{"compound": "YAu6In", "space_group": "Pmm2, no. 25", "method": "DFT-r2SCAN", "optical reflectivity R at 450 nm [%]": 55, "optical reflectivity R at 550 nm [%]": 66, "optical reflectivity R at 633 nm [%]": 69, "optical reflectivity R at 650 nm [%]": 69}
{"compound": "La6PtBi2", "space_group": "P-62m, no. 189", "method": "r²SCAN+rVV10", "cell volume per atom [Å3/atom]": 32.3}